Simulation summary

* Cs2PbSnI3Cl3 (Pmmm): TPSS (remark: doubtful: it includes the strain energy of another functional's geometry) energy of mixing from Cs2PbSnCl6 and Cs2PbSnI6 in the P4/mmm structure 33.53 meV/atom